Computed values

compound; space group; system; functional; remark; result; experiment
Al₄P₂AsSb; R3m; -; GFN1-xTB (tight binding); without LO-TO splitting; highest zone-center phonon frequency 455 cm-1; -
TaNbN; P4/nmm; -0.8% uniaxial strain along [110]; DFT (PBEsol); -; "density of states within about 0.2 eV of the Fermi level 0.556 states/eV per atom; energy relative to the unstrained cell 1.050 meV/atom; uniaxial stress, positive in tension -3.188 GPa"; -
CuIn2; Amm2; -; PET-OMAD-S (machine-learned potential); -; volume 21.4 Å³/atom; -
CdPdSr₂O₄; P4/mmm; -; DFT (PBEsol); -; volume 17.7 Å³/atom; -
CsCl-type FeRh; -; -; AM05; -; "density of states within about 0.2 eV of the Fermi level 0.921 states/eV per atom; mean Fermi velocity 3.096 10⁵ m/s; spin polarisation near the Fermi level -77.04 %; largest spin moment on one atom 3.193 μB"; ordered moment = 3.3 μB (CsCl type, for Fe, antiferromagnetic phase, neutron diffraction)
RhGd; Pm-3m; at 4 GPa; DFT (PBE); -; net magnetic moment 3.50 μB/atom; RhGd (phase not stated) at ambient pressure: saturation moment per atom = 3.3 μB (4.2 K)
gallium monophosphide; R-3m; -; PBE+D3(BJ); -; energy relative to the zinc blende structure 127.9 meV/atom; -
Ti₃WSi₄; Pmm2; -1% biaxial strain in the (010) plane; DFT (PBEsol); -; volume 14.3 Å³/atom; -
aluminium trichloride; -; 2D sheet, -1% biaxial strain in its plane; r2SCAN meta-GGA; -; "energy relative to the unstrained cell 1.846 meV/atom; mean in-plane stress, positive in tension -0.625 N/m"; -
WZr₃O₈; P1; -; DFT (PBE); -; theoretical band gap 0.00 eV; -
PdAuAl4; R-3m; at 7.5 GPa; MACE-MPA-0 (machine-learned potential); -; volume 16.9 Å³/atom; -
Ga₂InSc₂Y₂N₇; Imm2; -1% biaxial strain in the (010) plane; r2SCAN meta-GGA; -; mean electron effective mass 0.73 m_e; -